DFT results

| formula | space group | system | method | remark | result |
|---|---|---|---|---|---|
| AuAsS4 | P-1, #2 | Ge_As, 16.7% Ge doping | HSE06+D3(BJ) | - | computed widest DOS gap near the Fermi level EF 1.290 eV |
| FeIr2 | P21/m | neutral Ir vacancy (next to 6 Fe and 6 Ir), 24-atom cell, Ir-rich | r²SCAN | doubtful: it includes the strain energy of another functional's geometry | energy of formation 1.76 eV |
| Ga9Co2Ba | P6/mmm, #191 | - | r²SCAN | - | lattice parameter a 7.835 Å; cell parameter along the c axis 3.950 Å |
| In4Pd3Pt | R3, #146 | Cu_Pd, 1-in-12 replacement | PBEsol | doubtful | density of states within about 0.4 eV of the Fermi energy 0.227 states/eV per atom |